Computed values

Formula, System, Functional, Remark, Result
Zr-doped SrTiO3 perovskite (1 Zr replacing Ti per 4 f.u.), "+2% biaxially strained (001) layer, P1 symmetry, pseudocubic setting with a ≤ b, single domain, fixed cell at 0 K", DFT (PBEsol), "the same calculation in r2SCAN+rVV10 missed its lab check; for one orientation of the dopants; the cell is polar, so this may be a frozen ferroelectric's response; omits the quantum motion that keeps real SrTiO3 non-polar", ⟨εs⟩ 62.1; static dielectric constant perpendicular to the film 67.7; static dielectric constant along a 57.1; b-axis static k value 61.6; static permittivity εc 67.7
"amorphous mixed oxide of indium, gallium and zinc in the atomic proportions 3:1:2", "H atom (neighbours Ga at 1.58 Å (which has 3 O), In at 2.24 Å (5 O); nearest O at 2.64 and 2.64 Å) at interstitial H (charge -1; as H on metal; nearest metals Ga at 1.6 Å, In at 2.2 Å, Zn at 3.2 Å, Zn at 3.3 Å and Zn at 3.3 Å)", HSE06 on r²SCAN geometries, "such values missed their lab check, which had only other elements; a learned potential made the glass; usually not the lowest form at this charge", ²H quadrupole coupling C_Q (eQV_zz/h) 0.079 MHz; EFG asymmetry parameter η 0.12
"freestanding (001)-oriented Hf0.5Zr0.5O2 thin film 6 cation layers thick, cut from the ferroelectric orthorhombic Pca2_1 phase", "slab with 2 H2O taken up per side in a 26 Å² cell, c as the polar axis, Hf planes alternating with Zr planes, positive/negative faces defined as cut", LDA on r²SCAN+rVV10 geometries, "the same calculation in r2SCAN+rVV10 missed its lab check; the film left that phase as it relaxed, and what it became depends on the search; rough, as the bare film leaves this phase", binding energy per adsorbed H2O relative to the pristine film (negative for favorable binding) -2.166 eV
"aqueous conversion of [Hf(C2H5NO2)(OH)2(H2O)3]²⁺ (distorted pentagonal bipyramidal, singlet, ligand bound by 2 carboxyl O, protonated at amine N) to [Hf(C2H5NO2)(OH)2(H2O)3]²⁺ (octahedral, singlet, ligand bound by 1 carboxyl O, protonated at amine N)", "ligand, in any protonation state: glycinate", ωB97M-V/SMD//B3LYP-D4 with no outer waters, not checked against measurements, change in standard Gibbs free energy at 25 °C -2.2 kJ mol⁻¹